DFT results

When Zr₃PdPt₂Al₃ intermetallic (space group P6̄2m) is calculated with r2SCAN, the Pd NQCC (absolute value) is 120 MHz, the max. NQR freq. (Pd) is 36.1 MHz, the V_zz at the Al nucleus is 0.71 ×10²¹ V/m², the EFG asymmetry parameter η at the Al site is 0.68, the Al NQCC (absolute value) is 2.51 MHz and the max. NQR freq. (Al) is 0.701 MHz.

We ran r2SCAN on the thallium copper manganese sulfide TlCu₂MnS₄ (space group I4̄2m) and found that its S NQCC (absolute value) is 12.2 MHz and its max. NQR freq. (S) is 6.10 MHz.

When the manganese scandium vanadium oxide MnSc₂VO₆ (space group P1) is calculated with r²SCAN+U, the V NQCC (absolute value) is 7.59 MHz and the max. NQR freq. (V) is 1.63 MHz.

When β-HfNBr (space group R-3m) is calculated with r²SCAN+rVV10, the N NQCC (absolute value) is 0.465 MHz, the max. NQR freq. (N) is 0.349 MHz, the V_zz at the Br nucleus is 7.60 ×10²¹ V/m², the EFG asymmetry parameter η at the Br site is 0.00, the Br NQCC (absolute value) is 56.8 MHz and the max. NQR freq. (Br) is 28.4 MHz.